DFT results

When N on O's site near the interface of amorphous HfO2 on amorphous In2O3 (2.3 Å into the amorphous In2O3 from interface 1) is calculated with hybrid DFT (HSE06) (remark: one site in one model; the glass itself may hold the carrier; includes a wider rearrangement of the stack; this method missed its lab check), the +5/+4 trap level above the valence band edge of amorphous In$_{2}$O$_{3}$ is 1.77 eV and the +4/+2 trap level above the valence band edge of amorphous In$_{2}$O$_{3}$ is 1.91 eV.